Calculated properties

crystal & space group & functional & result \\
\hline
Cu4Co3AlO8 & P2/m & r2SCAN+U & volume 9.9 Å³ per atom \\
monoclinic MgZn3Sb4 & P21 & r²SCAN & shear modulus 29 GPa; Young's modulus 72 GPa \\